Compound; Case; Method; Remark; Result
low quartz (silica); pair made of As incorporated on the Si sublattice and F incorporated on the O sublattice (AsSi–FO), charge -2, atom: Si with 3 O at 1.66 to 1.72 Å, 1 F at 1.74 Å and 1 As at 2.50 Å, 1.3 Å from the defect; r²SCAN; -; "net Bader charge on Si in the ground state 2.82 e; defect-induced change in the Bader charge on silicon -0.41 e"
amorphous Si₃N₄ bearing 4.3 fluorine atoms and 4.3 NH groups per square nanometer; reaction F* + HfCl4 → Cl* + HfFCl3, at a gas pressure of 10 Pa, in a 1.16 nm² simulation cell; transition-state theory on ωB97M-V//r²SCAN+rVV10; "r2SCAN+rVV10 missed its lab check on sticking probabilities; its edge-sharing tetrahedra may be unusually reactive; one patch of a glass that a learned potential made; the slab has a lower form"; log10 of the rate constant from the adsorbed state in s⁻¹ at 250 °C 1.9
reaction Mo((CH3)3CN)2(N(CH3)2)2(g) + 2 SiH4(g) → MoSi2(s) + 2 CH3C(CH2)CH3(g) + 2 CH3NCH2(g) + 3 H2(g) + 2 NH3(g); -; RPBE//rev-vdW-DF2; this method missed its lab check, putting depositions too far uphill; "E_elec(products) − E_elec(reactants) -0.39 eV; free energy change of the reaction at 200 °C, 1 bar of each gas -4.68 eV; free energy change of the reaction at 300 °C, 1 bar of each gas -5.52 eV; free energy change of the reaction at 400 °C, 1 bar of each gas -6.36 eV"
an extra Tl atom in amorphous Si3N4; charge +2, Fermi level at mid-gap, mean over cells' lowest sites; DD-PBE0 on r²SCAN geometries; "not checked against measurements; a learned potential made the glass; charge or spin leaves the guest in some cells; the guest binds to a flaw of the glass in some cells; the glass settled further in some cells"; E_sol vs. isolated Tl atom 1.44 eV